Computed values

Task: estimate the r²SCAN+rVV10//rev-vdW-DF2 result for Mo(C₆H₆)₂ adsorbed on tetragonal MoSi₂(110) with mixed Mo/Si termination (remark: the same calculation in rev-vdW-DF2 missed its lab check).
Answer: adsorbate binding energy (negative = attractive) -0.98 eV and reaction energy of formation from solid molybdenum, gaseous CH₄ and gaseous H₂ 15.02 eV